Within MACE-MPA-0 (machine-learned potential), barium zirconium sulfide in Cmmm, no. 65 is found to have a volume of 25.9 Å³/atom.